{"formula": "O vacancy near the interface of SiO₂ deposited on the polar faces of GaN", "case": "3.0 Å into the amorphous SiO2 from interface 1, the Ga face, (0001), of GaN against SiO2, total charge 0, reaction: among the atoms of Si-Si + HF, a step that breaks Ga-F, Si-Si and O-H and forms Ga-H, Si-F and Si-F", "xc": "hybrid DFT (HSE06)", "remark": "one path at one site in one model; a more direct path may be much lower; more than one step, with one saddle converged; not checked against measurements", "apparent activation energy relative to the separated neutral site and gas-phase HF [eV]": 0.43}
{"formula": "HfZrO4", "sg": "Pc", "case": "Sr on Hf's site next to Ta on Hf's site, polar orthorhombic phase, Hf and Zr in alternate (001) planes, charge -2, spin 1/2, about C1 symmetry, nucleus: Zr with 7 O at 2.07 to 2.23 Å, 3.44 Å from the atom with the most spin", "xc": "hybrid DFT (HSE06)", "remark": "not checked against measurements", "quadrupolar coupling constant of ⁹¹Zr [MHz]": -23.9, "nuclear quadrupole coupling asymmetry η": 0.84}
{"formula": "monoclinic ZrO₂", "sg": "P2₁/c", "case": "technetium on the zirconium site (Tc_Zr), charge +1, spin 1, about C1 symmetry, nucleus: O with 1 Tc at 2.09 Å and 3 Zr at 2.19 to 2.34 Å, 2.09 Å from the atom with the most spin", "xc": "DD-PBE0 on HSE06 geometries", "isotropic ¹⁷O hyperfine constant A_iso [MHz]": -2.32, "anisotropic ¹⁷O hyperfine coupling constant b (A∥ = a + 2b) [MHz]": 3.23, "¹⁷O CQ [MHz]": -3.83, "atomic spin population (Voronoi partitioning) [electrons]": 0.052}
{"formula": "B- and P-doped silica glass with B:P:Si = 3:2:14 (simulated as Si₂₈B₆P₄O₇₅)", "case": "reaction P=O + H2 → P(H)-OH of one molecule with one P=O bond, at a representative 1.45 Å P=O bond, attack at the P of the PO₄ unit with bonds of 1.45, 1.57, 1.57 and 1.58 Å, double-bond O linked to 1 P", "xc": "PBE0-D3(BJ) on r²SCAN+rVV10 geometries", "remark": "barely checked against measurements; the glass is a bond-switching model; probably about 0.2 eV too low, to judge by coupled cluster on molecules", "transition-state energy relative to the gas-phase molecule and pristine glass [eV]": 2.16, "barrier height from the molecule's lowest-energy configuration adjacent to the bond [eV]": 2.28}
{"formula": "non-crystalline Al₃O₃N", "case": "reaction Al-N + H2 → Al-H + H-N of one molecule with one Al-N bond, at a representative 1.89 Å Al–N bond, with the attacked Al coordinated by 1 O and 3 N, and the leaving N by 4 Al at 82°, 88° and 114° to that bond", "xc": "rev-vdW-DF2 on r²SCAN+rVV10 geometries", "remark": "the same calculation in r2SCAN+rVV10 missed its lab check on reaction energies; a learned potential made the glass; other bonds change too; the search is unsure in glasses with a metal; the attacked bond doesn't fully break", "E(product) − E(empty glass) − E(free molecule) [eV]": 1.64}
{"formula": "amorphous In-Ga-Zn oxide (In:Ga:Zn = 5:1:6)", "case": "Zn atom (bonded to 5 O; 3.38 Å from the defect) at interstitial H (charge -1; as a hydroxyl; nearest metals Zn at 2.4 Å, In at 2.4 Å, Zn at 2.4 Å, In at 2.5 Å and Zn at 2.9 Å)", "xc": "LAK on r²SCAN geometries", "remark": "such values missed their lab check; a learned potential made the glass; the structure isn't a minimum in HSE06; it may ionize in a larger cell; metals trap two of the electrons, and in HSE06 such forms are almost never as stable as charge +1; the sign means little, as η is near 1", "QCC C_Q for Zn-67 [MHz]": -23.8}
{"formula": "NbSi₂", "sg": "P6₂22", "case": "freestanding NW (wire axis ∥ [21̄1̄0], D = 1.18 nm), 36-atom Nb₁₂Si₂₄ repeat unit, axial transport at 300 K", "xc": "PBEsol + non-self-consistent spin-orbit coupling on rescaled r²SCAN geometries", "remark": "not checked against measurements; partly reconstructed from the ideal cut; functionals differ widely on its moments; its moments gain little, and may vanish with more k-points; run without spin, though it may be magnetic", "conductance in the ballistic limit [G₀]": 2.01, "conductance per unit cross-section in the ballistic limit [×10¹⁵ S/m²]": 0.143, "ratio of ballistic conductance per cross-sectional area to that of the bulk": 0.398, "σ/σ_bulk (same constant τ)": 0.162}
{"formula": "Ni(dmap)2 adsorbed on Al/Ni-terminated NiAl(110) precovered with 11.0 H per nm²", "case": "1.64 nm² cell, dmap: 1-dimethylamino-2-propoxide", "xc": "r²SCAN+rVV10//rev-vdW-DF2", "remark": "the same calculation in rev-vdW-DF2 missed its lab check on clean surfaces", "surface binding energy of the adsorbate, Eb (negative if bound) [eV]": -2.32, "weakening of adsorption relative to the clean surface (positive if weaker) [eV]": 0.18}
{"formula": "Au adsorbed on free-standing single-layer 2H-WSe₂ with 2% biaxial compressive strain", "xc": "rev-vdW-DF2", "remark": "its spin or shape changed in this method; not checked against measurements", "E^f[D^0] with fcc Au as the Au reservoir [eV]": 2.51}
{"formula": "the reaction Cu(hfac)(cod)* → Cu(CF3C(O)CC(CF3)O)(cod)* + H* on Al/Cu-terminated η2-CuAl(001) (axes b < c < a)", "case": "cod: 1,5-cyclooctadiene, hfac: hexafluoroacetylacetonate", "xc": "rev-vdW-DF2", "remark": "this method missed its lab check; an adsorbed state has a lower form, perhaps behind a barrier; it probably has a faster way to split", "forward barrier Ea,fwd, referenced to the adsorbed reactant [eV]": 2.42}
{"formula": "4H-SiC", "case": "complex of beryllium on the silicon site and the fluorine interstitial (Be_Si–Fᵢ), global-minimum configuration found for each charge state", "xc": "DFT (r2SCAN)", "remark": "not checked against measurements", "ε(0/−) − Ev [eV]": 0.77, "pressure coefficient of ε(0/-1) − EV [meV/GPa]": -5, "linear pressure coefficient of E_CBM − ε(0/-1) [meV/GPa]": 7}
{"formula": "monoclinic Ga₂O₃", "case": "complex of lithium on the gallium site and nitrogen on the oxygen site (Li_Ga–N_O), +3 charge state, on the oxygen site coordinated by 3 Ga at 1.84 to 1.94 Å and the gallium site coordinated by 4 O at 1.84 to 1.87 Å", "xc": "DFT (r2SCAN)", "remark": "such values missed their lab check, which had only other elements", "initial-state chemical shift of the gallium 2p binding energy for one atom 2.7 Å from the centre of the defect, referenced to the perfect lattice [eV]": 1.75, "initial-state chemical shift of the gallium 2p binding energy for one atom 3.0 Å from the centre of the defect, referenced to the perfect lattice [eV]": 1.27, "initial-state chemical shift of the gallium 2p binding energy for one atom 3.2 Å from the centre of the defect, referenced to the perfect lattice [eV]": 1.31, "initial-state chemical shift of the gallium 2p binding energy for one atom 3.3 Å from the centre of the defect, referenced to the perfect lattice [eV]": 0.52, "initial-state chemical shift of the gallium 2p binding energy for one atom 3.4 Å from the centre of the defect, referenced to the perfect lattice [eV]": 1.33, "initial-state chemical shift of the gallium 2p binding energy for one atom 3.7 Å from the centre of the defect, referenced to the perfect lattice [eV]": 1.43}